First-principles data

crystal; system; functional; remark; result
amorphous SiO2 with 4.1 OH per nm²; "I atom (in I2Ti; bonded to Ti; one of 2 alike) of the adsorbed product of the step O-H* + O-TiI3* → (O)2TiI2* + HI (earlier: TiI4 binds at O-H and loses I as HI), coverage 0.69 per nm²"; PBEsol ΔSCF on r2SCAN+rVV10 geometries; "not checked against measurements; one small patch, and a learned potential made the glass; the surface is metastable, as it has a lower form; the product may have lower forms"; core-level I 3d5/2 binding-energy shift (relative to I bonded to Ti in gaseous titanium tetraiodide) -0.58 eV
hydroxylated monoclinic HfO2(-111) surface (2.3 terminal OH/nm², 2.3 bridging OH/nm²); "I atom (bonded to Ti, and to Hf of the surface; one of 3 alike) of intact adsorbed TiI4, adsorption density 0.76 nm⁻²"; HSE06 ΔSCF on r2SCAN+rVV10 geometries; "not checked against measurements; a bond of the surface opens"; core-level I 3d5/2 binding-energy shift (relative to I bonded to Ti in gaseous titanium tetraiodide) -1.58 eV
bare C54-TiSi2(001); "I atom (bonded to Ti, and to Ti of the surface; one of 4 alike) of intact adsorbed TiI4, coverage 0.64 per nm²"; r2SCAN ΔSCF on r2SCAN+rVV10 geometries; "not checked against measurements; the thin slab distorts; the surface is metastable, as it has a lower form; partly dissociated, with a bond stretched by over 18%"; "core-level I 3d5/2 binding-energy shift (relative to I bonded to Ti in gaseous titanium tetraiodide, after adding the adsorbate-free surface's work function) -2.83 eV; initial-state part of the I 3d5/2 shift (relative to I bonded to Ti in gaseous titanium tetraiodide, after adding the adsorbate-free surface's work function) -0.84 eV; final-state (screening) part of the I 3d5/2 shift (relative to I bonded to Ti in gaseous titanium tetraiodide, after adding the adsorbate-free surface's work function) -1.99 eV"
clean (110)-oriented In0.5Ga0.5As surface; "I atom (in H2ISi; bonded to Si) of reacted SiH2I2 (split into H2ISi (on As) and I (on In)), adsorption density 0.69 nm⁻²"; HSE06 ΔSCF on r2SCAN+rVV10 geometries; "not checked against measurements; the alloy is an ordered stand-in; other products may be lower"; I 3d5/2 core-level shift (CLS) from the line of I bound to Si in gas-phase SiH2I2 -1.35 eV
clean (10-10)-oriented AlN surface; I atom (bonded to Si, and to Al of the surface) of intact adsorbed SiH2I2, adsorption density 1.08 nm⁻²; r2SCAN ΔSCF on r2SCAN+rVV10 geometries; "not checked against measurements; at best metastable, as a reacted form is lower"; "I 3d5/2 core-level shift (CLS) from the line of I bound to Si in gas-phase SiH2I2 -1.74 eV; I 3d5/2 binding-energy shift excluding final-state relaxation, relative to I bound to Si in gaseous SiH2I2 -0.28 eV; final-state term of ΔBE(I 3d5/2) vs. gas-phase SiH2I2 (reference I bonded to Si) -1.46 eV"
bare NiSi(010), in the setting Pnma, whose b is the shortest axis; I atom (bonded to Ti, and to 2 Ni of the surface) of intact adsorbed TiI4, coverage 0.89 per nm²; r2SCAN ΔSCF on r2SCAN+rVV10 geometries; "not checked against measurements; the thin slab distorts; the surface is metastable, as it has a lower form; partly dissociated, with a bond stretched by over 18%; at best metastable, as a reacted form is lower"; "core-level I 3d5/2 binding-energy shift (relative to I bonded to Ti in gaseous titanium tetraiodide, after adding the adsorbate-free surface's work function) -1.94 eV; initial-state part of the I 3d5/2 shift (relative to I bonded to Ti in gaseous titanium tetraiodide, after adding the adsorbate-free surface's work function) 0.53 eV; final-state (screening) part of the I 3d5/2 shift (relative to I bonded to Ti in gaseous titanium tetraiodide, after adding the adsorbate-free surface's work function) -2.47 eV"
Si(100)-2×1 surface saturated with H–Si–Si–NH2 dimers, all oriented the same way within a row; "I atom (bonded to Si; accepting an H bond from N) of intact adsorbed SiH2I2, adsorption density 0.85 nm⁻²"; PBEsol ΔSCF on r2SCAN+rVV10 geometries; "not checked against measurements; at best metastable, as a reacted form is lower"; I 3d5/2 core-level shift (CLS) from the line of I bound to Si in gas-phase SiH2I2 -3.57 eV
hydroxylated wurtzite ZnO(0001), with 5.6 bridging OH per nm²; I atom (bonded to Si) of intact adsorbed SiH2I2, coverage 0.92 per nm²; r2SCAN ΔSCF on r2SCAN+rVV10 geometries; "not checked against measurements; the slab has an unscreened polarization field; at best metastable, as a reacted form is lower; a bond of the surface opens"; "I 3d5/2 core-level shift (CLS) from the line of I bound to Si in gas-phase SiH2I2 -3.33 eV; I 3d5/2 binding-energy shift excluding final-state relaxation, relative to I bound to Si in gaseous SiH2I2 -1.76 eV; final-state term of ΔBE(I 3d5/2) vs. gas-phase SiH2I2 (reference I bonded to Si) -1.57 eV"